Simulation summary

Task: estimate the r2SCAN+U result for CdMoO6Sb [P4_2nm].
Answer: atomic volume 12.2 Å3/atom